## sapphire (Al₂O₃), Ta(Al), total magnetic moment 1 μB for q = +1 and 2 μB for q = 0
DD-r²SCAN results
donor level (+/0) above E_v: 6.47 eV
donor ionization energy (+/0): 3.68 eV